Calculated properties

Within PBEsol, NaSc2BiO6 (space group R3) is found to have a bulk modulus B of 121 GPa. Within PET-OMAD-S (machine-learned potential), Mg2Pb2PAs3 (space group C2, monoclinic) is found to have a bulk modulus B of 45 GPa. Zr4PdPt (space group P4/mmm, tetragonal) was studied in PET-OMat-S (machine-learned potential), where its bulk modulus B equals 126 GPa. ordered Ta0.5Nb0.5 (space group Fd-3m, cubic) was studied in BEEF-vdW, where its bulk modulus B equals 183 GPa. ScHfTi2N4 (space group P2/m) was studied in SevenNet-l3i5 (machine-learned potential), where its bulk modulus B equals 258 GPa. Cu2TlGaSe4 (space group I-42m, tetragonal) was studied in N12, where its bulk modulus B equals 57 GPa. Within PBEsol, Ti3Nb2Zn (space group Cmmm, orthorhombic) is found to have a bulk modulus B of 133 GPa. Ti5Nb (space group P6/mmm, hexagonal) was studied in PET-OMat-S (machine-learned potential), where its bulk modulus B equals 118 GPa. Within PBEsol, La2PdCuGe2 (space group P-6m2, hexagonal) is found to have a bulk modulus B of 88 GPa. Within PBEsol, VCo3Al2 (space group P4/mmm, tetragonal) is found to have a bulk modulus B of 197 GPa. Within PET-OMat-S (machine-learned potential), Rb2KInI4 (space group P2/m) is found to have a bulk modulus B of 10 GPa. Within PBEsol, LuScIn (space group P4/nmm, tetragonal) is found to have a bulk modulus B of 64 GPa.